Calculated properties

1. tetragonal Ag3Al5 in P4/mmm, No. 123, under biaxial strain of +3% in the (001) plane: DFT-r2SCAN strain perpendicular to the (001) plane -2.359 %
2. tetragonal Se4SnZr in I-4, No. 82, under biaxial strain of +1% in the (001) plane: DFT-r2SCAN strain perpendicular to the (001) plane -1.092 %
3. tetragonal BaCs2I6Sn in P4/m, No. 83, under biaxial strain of +0.5% in the (001) plane: DFT-PBEsol strain perpendicular to the (001) plane -0.187 %
4. BaSrZr2O6 in P4/mmm, +0.75% biaxial strain in the (001) plane: DFT-PBEsol strain perpendicular to the (001) plane -0.350 %
5. MgCdSn2P4 in I-4, +3% biaxial strain in the (001) plane: DFT-PBEsol strain perpendicular to the (001) plane -3.780 %
6. tetragonal CuLaOSe in P4/nmm, No. 129, under biaxial strain of -0.8% in the (001) plane: DFT-PBEsol strain perpendicular to the (001) plane 0.954 %
7. Hf3VCN3 in I4mm, -1% biaxial strain in the (001) plane: DFT-PBE (remark: doubtful) strain perpendicular to the (001) plane 0.566 %
8. tetragonal MgPb in P4/mmm, No. 123, under biaxial strain of +3.6% in the (001) plane: DFT-PBE strain perpendicular to the (001) plane -5.433 %
9. In2GaAs3 in I-4m2, +2.4% biaxial strain in the (001) plane: DFT-PBEsol strain perpendicular to the (001) plane -2.631 %
10. tetragonal ordered SrHf0.5Ti0.5O3 in I4/m, No. 87, under biaxial strain of -3% in the (001) plane: DFT-PBEsol strain perpendicular to the (001) plane 2.063 %
11. tetragonal ordered AlAs0.5Sb0.5 in P-4m2, No. 115, under biaxial strain of -1% in the (001) plane: DFT-PBE strain perpendicular to the (001) plane 0.934 %
12. tetragonal Au2LaSi2 in I4/mmm, No. 139, under biaxial strain of -0.5% in the (001) plane: DFT-r2SCAN strain perpendicular to the (001) plane 0.463 %
13. tetragonal FeGa3 in P42/mnm, No. 136, under biaxial strain of +1.2% in the (001) plane: DFT-r2SCAN strain perpendicular to the (001) plane -1.256 %
14. tetragonal C3Si2Sn in I-4m2, No. 119, under biaxial strain of +2.4% in the (001) plane: DFT-PBEsol strain perpendicular to the (001) plane -2.009 %
15. HfNi2Si2 in I4/mmm, +0.8% biaxial strain in the (001) plane: DFT-PBE strain perpendicular to the (001) plane -0.832 %
16. tetragonal CuTi in P4/nmm, No. 129, under biaxial strain of -4.5% in the (001) plane: DFT (LDA) strain perpendicular to the (001) plane 6.878 %
17. tetragonal Ba2O6SnTi in P4/mmm, No. 123, under biaxial strain of -1.6% in the (001) plane: DFT-PBE strain perpendicular to the (001) plane 1.183 %
18. tetragonal CaInP2Rb in P-4m2, No. 115, under biaxial strain of -1.2% in the (001) plane: DFT-PBEsol strain perpendicular to the (001) plane 0.680 %
19. tetragonal ordered Ge0.5Si0.5O2 in I41md, No. 109, under biaxial strain of -0.5% in the (001) plane: DFT-PBEsol strain perpendicular to the (001) plane 0.292 %
20. RhPtAl2 in P4/mmm, -1.5% biaxial strain in the (001) plane: DFT-PBEsol strain perpendicular to the (001) plane 1.542 %
21. tetragonal CuO in P42/mmc, No. 131, under biaxial strain of +1.5% in the (001) plane: DFT-PBE (remark: doubtful) strain perpendicular to the (001) plane -0.958 %
22. B2 AuLu in Pm-3m, No. 221, under biaxial strain of +2% in the (001) plane: DFT-r2SCAN (remark: doubtful) strain perpendicular to the (001) plane -2.580 %
23. Tl3GeF7 in P4/mbm, +0.8% biaxial strain in the (001) plane: DFT-r2SCAN strain perpendicular to the (001) plane -0.825 %
24. tetragonal AlO6Sr2Ta in P4/mmm, No. 123, under biaxial strain of -1% in the (001) plane: DFT-PBEsol strain perpendicular to the (001) plane 0.705 %